Calculations on Li₄Mo₃CrSi₄B₄P₁₆ (R3m) with HSE06 yield a maximum on-site magnetic moment of 1.47 Bohr magnetons and a volume magnetization μ_0M of 0.00 T.